Compound, Symmetry, System, Method, Outer atoms move out from slab middle (Sr) [Å]
tetragonal Sr2Bi(103) slab, "I4/mmm, No. 139", "top layer a half-occupied layer of Sr, then Sr and Bi", r²SCAN+rVV10, 0.52